Computed values

Within vdW-DF2, GeSi2N4 (space group Pm) (-0.5% equibiaxial strain in (100)) is found to have a calculated bandgap of 3.83 eV.
Within PBE+D3(BJ), InGaTe2 (space group P-6m2) is found to have a calculated bandgap of 0.21 eV.
Within SCAN, YGaAlN3 (space group Cm) is found to have a calculated bandgap of 2.77 eV.
A sheet of Pb3GeSSe2Te was studied in HSEsol, where its calculated bandgap equals 1.56 eV.
GaAl3Sb2As2 (space group Amm2) was studied in DFT (LDA), where its calculated bandgap equals 0.33 eV.
A nanosheet of CdBr2 was studied in PBEsol+D3, where its calculated bandgap equals 3.57 eV.
o-HfO2 (space group Pca21) (+2% [100] uniaxial strain) was studied in rSCAN, where its calculated bandgap equals 4.95 eV. Measurements on unstrained HfO2 (phase not stated) find a band gap of 6.0 eV.
Cs2NaInF6 (space group Fm-3m) was studied in PBE0, where its calculated bandgap equals 8.62 eV.